{"compound": "Ca5Ir3S12", "space_group": "P-62m", "method": "optB88-vdW", "remark": "doubtful: it includes the strain energy of another functional's geometry", "ΔH_f [eV atom⁻¹]": -1.30}
{"compound": "monoclinic ordered La₄SbTe₂Se₀.₅S₀.₅", "space_group": "C2/m", "method": "PBEsol", "ΔH_f [eV atom⁻¹]": -1.65}
{"compound": "tetragonal CaMgTe₂Mo₂O₁₂", "space_group": "P4̄", "method": "SOGGA11", "remark": "doubtful: it includes the strain energy of another functional's geometry", "ΔH_f [eV atom⁻¹]": -1.60}
{"compound": "Sc2NiAg", "space_group": "P4/mmm", "method": "LDA", "remark": "doubtful: it includes the strain energy of another functional's geometry", "ΔH_f [eV atom⁻¹]": -0.41}
{"compound": "rhombohedral Hf₂InC", "space_group": "R3m", "method": "r2SCAN", "ΔH_f [eV atom⁻¹]": -0.82}
{"compound": "YFeAl4", "space_group": "Pmma", "method": "HSE06", "remark": "doubtful: it includes the strain energy of another functional's geometry", "ΔH_f [eV atom⁻¹]": -0.29}
{"compound": "In3Ga2As4Sb", "space_group": "R3m", "method": "LDA", "remark": "doubtful: it includes the strain energy of another functional's geometry", "ΔH_f [eV atom⁻¹]": -0.16}
{"compound": "Ba4Sr8Mg3In", "space_group": "I4mm", "method": "PBEsol", "ΔH_f [eV atom⁻¹]": -0.08}
{"compound": "orthorhombic V₅Mn₆Si", "space_group": "Cmmm", "method": "PET-OMat-S (machine-learned potential)", "ΔH_f [eV atom⁻¹]": -0.38}
{"compound": "V3Rh2Pt", "space_group": "P4/mmm", "method": "r2SCAN+rVV10+SOC", "ΔH_f [eV atom⁻¹]": -0.47}
{"compound": "trigonal Ti₈Al₂C₃N₃", "space_group": "P3̄m1", "method": "BLYP", "remark": "doubtful: it includes the strain energy of another functional's geometry", "ΔH_f [eV atom⁻¹]": -1.25}
{"compound": "monoclinic ordered WSe₀.₅Te₁.₅", "space_group": "P2₁/m", "method": "LDA", "remark": "doubtful: it includes the strain energy of another functional's geometry", "ΔH_f [eV atom⁻¹]": -0.21}
{"compound": "monoclinic FeNi₃P₂", "space_group": "C2/c", "method": "LDA", "remark": "doubtful: it includes the strain energy of another functional's geometry", "ΔH_f [eV atom⁻¹]": -0.54}
{"compound": "cubic Mn₄Co₈SnPb₃", "space_group": "Pm3̄m", "method": "PBEsol", "ΔH_f [eV atom⁻¹]": 0.15}
{"compound": "Li6Ac2AsP3", "space_group": "Cm", "method": "r2SCAN+D3(BJ)-ATM", "ΔH_f [eV atom⁻¹]": -1.16}
{"compound": "Ba2SiSe2S3", "space_group": "Cm", "method": "AM05", "remark": "doubtful: it includes the strain energy of another functional's geometry", "ΔH_f [eV atom⁻¹]": -1.30}
{"compound": "Sr2CaSe3", "space_group": "Cmcm", "method": "MACE-MPA-0 (machine-learned potential)", "ΔH_f [eV atom⁻¹]": -1.94}
{"compound": "tetragonal Sr₄CaCdPNBi₂", "space_group": "P4mm", "method": "HSE06", "ΔH_f [eV atom⁻¹]": -0.85}
{"compound": "monoclinic Rb₂H₂Te", "space_group": "C2/c", "method": "r2SCAN+D3(BJ)-ATM+SOC", "remark": "doubtful: it includes the strain energy of another functional's geometry", "ΔH_f [eV atom⁻¹]": -0.74}
{"compound": "tetragonal Ba₂IrCuO₆", "space_group": "I4/m", "method": "LDA", "remark": "doubtful: it includes the strain energy of another functional's geometry", "ΔH_f [eV atom⁻¹]": -2.03}
{"compound": "tetragonal LaPd₂Ga₂", "space_group": "P4/nmm", "method": "OFR2", "remark": "doubtful: it includes the strain energy of another functional's geometry", "ΔH_f [eV atom⁻¹]": -0.84}
{"compound": "1T-TaS₂", "system": "freestanding sheet, 1 layer", "method": "r2SCAN+D3(BJ)", "ΔH_f [eV atom⁻¹]": -1.15}
{"compound": "tetragonal Y₂SiS", "space_group": "I4₁/amd", "method": "HSE06", "remark": "doubtful: it includes the strain energy of another functional's geometry", "ΔH_f [eV atom⁻¹]": -1.60}
{"compound": "orthorhombic W₂VReTe₈", "space_group": "Imm2", "method": "r2SCAN+rVV10", "ΔH_f [eV atom⁻¹]": -0.15}